r²SCAN+rVV10 predicts that UHSBr in R3m has a layer thickness between outermost atomic planes of 3.59 Å, a layer strain upon isolation from the bulk of 0.0 %, an interlayer d-spacing of the bulk of 6.65 Å and a minimum interlayer atom–atom distance of 3.78 Å. hybrid DFT (HSE06) predicts that a phosphorus atom occupying a silicon lattice site in chalcopyrite beryllium silicon nitride has an ε(0/+) − E_v of 4.80 eV and an E_c − ε(0/+) of 0.07 eV.